Simulation summary

Within r²SCAN+D3(BJ)-ATM, Mg2Sc2MoWO8 (C2/m) (at 10 GPa) (remark: not the ground state) is found to have a magnetic moment of 0.00 μB/atom.